Computed values

formula  system  theory  remark  transition level above valence band of 4H-SiC (-1/-2) [eV]
a Si vacancy near the interface of SiO2 on 4H-SiC(1-100)  1.1 Å into the 4H-SiC from interface 2, at a site bonded to 3 C + 1 O  DFT (r2SCAN)  one site in one model; a metastable level in HSE06; includes a wider rearrangement of the stack; its rebonding leaves an atom further out short of a bond; a broken-symmetry spin state; the same calculation in HSE06 missed its lab check  1.92